Compound & System & Theory & Remark & Result \\
\hline
isolated slab with 4 metal-atom layers built from bulk ferroelectric Pca21 Hf₀.₅Zr₀.₅O₂ in the (111) orientation & P ∥ c, alternating Hf/Zr planes, 1 × (OH⁻ on the P+ face, H⁺ on the P− face) adsorbed per 45 Å² & r²SCAN+rVV10 & not checked against measurements; sensitive to the arrangement of H & vacuum level at the polarization's positive face minus that at its negative face 0.47 eV; change in ionisation energy from the bare film (from the bulk band edge, mean of both faces) -0.56 eV \\
a free-standing (111) film of 5 cation layers cut from polar orthorhombic (Pca21) ZrO2 & polar axis c, with 1 × (3 O replaced by 2 N) on each face per 46 Å² cell & PBEsol on r²SCAN+rVV10 geometries & not checked against measurements; it may have no barrier to the lower form; only metastable & vacuum level at the polarization's positive face minus that at its negative face 0.16 eV \\
isolated slab with 5 metal-atom layers built from bulk ferroelectric Pca21 HfO₂ in the (101) orientation & polar axis ∥ c, adsorbate-free & HSE06 on r²SCAN+rVV10 geometries & not checked against measurements; it may have no barrier to the lower form; only metastable & vacuum level at the polarization's positive face minus that at its negative face -1.26 eV \\